GaSiSb(100) [P4<sub>1</sub>2<sub>1</sub>2, No. 92] by DFT (r2SCAN) (remark: may be polar) → surface energy σ 0.8 J m-2